Calculated properties

Crystal & System & Theory & Remark & Result \\
\hline
gaseous Ir(acac)2 & name: bis(acetylacetonato)iridium & ωB97M-V without VV10//ωB97X-D3(BJ) & - & dipole moment 0.00 D \\
gaseous LaPh3 & - & PBE0-D3(BJ) & - & dipole moment 2.36 D; HOMO energy -6.29 eV; computed HOMO-LUMO gap 4.77 eV; zero-point energy 700.2 kJ/mol; standard entropy at 298 K 599 J/(mol K); harmonic wavenumber of the strongest infrared band 229 cm-1 \\
gaseous W(SiH3)2(CO)5 & - & ωB97X-D3(BJ) & - & dipole moment 1.61 D \\
gaseous InBr3(NH3) & - & PBE0-D3(BJ) & - & dipole moment 5.58 D; HOMO energy -8.10 eV; computed HOMO-LUMO gap 6.11 eV; zero-point energy 107.1 kJ/mol; standard entropy at 298 K 425 J/(mol K); harmonic wavenumber of the strongest infrared band 1198 cm-1 \\
free pair of neutral potassium and lead atoms & sign convention: + for a positive Pb end, state: lowest found & scalar-relativistic r2SCAN & - & dipole moment (2.2 Å apart) -4.44 D; dipole moment (2.4 Å apart) -6.06 D; dipole moment (2.6 Å apart) -7.12 D; dipole moment (2.8 Å apart) -7.88 D \\
gaseous HfF4(NH2Me) & - & PBE0-D3(BJ) & - & dipole moment 5.68 D; HOMO energy -9.52 eV; computed HOMO-LUMO gap 8.76 eV; zero-point energy 198.6 kJ/mol; standard entropy at 298 K 425 J/(mol K); harmonic wavenumber of the strongest infrared band 619 cm-1 \\
gaseous MnH(CO)3 & name: tricarbonylhydridomanganese & ωB97M-V without VV10//ωB97X-D3(BJ) & a ground state's spin is unsure & dipole moment 1.77 D \\
gaseous Pt(CH2CHCH2)(SiH3) & - & ωB97X-D3(BJ) & - & dipole moment 4.22 D \\
gaseous CH2=NH & name: methanimine & ωB97M-V without VV10//ωB97X-D3(BJ) & - & dipole moment 2.05 D; mean static electronic polarizability 3.39 Å³ \\
gaseous Si2H6 & name: disilane & ωB97M-V without VV10//ωB97X-D3(BJ) & - & dipole moment 0.00 D \\
gaseous ZrCl2(NEtMe) & name: dichloro(ethylmethylamido)zirconium & ωB97M-V without VV10//ωB97X-D3(BJ) & - & dipole moment 3.89 D \\
gaseous TiClI3 & - & ωB97X-D3(BJ) & - & dipole moment 0.54 D \\